Simulation summary

Q: What does r2SCAN+rVV10 give for hydroxylated monoclinic HfO2(001) with a bridging OH coverage of 7.6 per nm², in which 7.6 OH per nm² have been replaced by Br (A = 1.05 nm² per surface cell)?
A: The change in the vacuum level from the unmodified surface, with potentials aligned deep in the slab is 1.25 eV.

Q: What does r2SCAN+rVV10 give for hydroxylated α-quartz SiO2(0001) with 9.7 geminal silanols per nm², after adsorption of 4.2 HF per nm² (A = 1.44 nm² per surface cell) (remark: a rebuilt layer, which a real surface needn't reach)?
A: The change in the vacuum level from the unmodified surface, with potentials aligned deep in the slab is -0.49 eV.

Q: What does r2SCAN+rVV10 give for a rearranged form of amorphous Al2O3 with F, after replacing 3.6 O per nm² by 2 F each (1.11 nm² cell) (remark: a rebuilt layer, which a real surface needn't reach; one patch of a glass that a learned potential made)?
A: The change in the vacuum level from the unmodified surface, with potentials aligned deep in the slab is 0.30 eV.

Q: What does r2SCAN+rVV10 give for hydroxylated anatase TiO2 (001) slab, 4.7 terminal OH per nm², 4.7 OH per nm² replaced by Cl (A = 1.28 nm² per surface cell)?
A: The change in the vacuum level from the unmodified surface, with potentials aligned deep in the slab is 0.77 eV.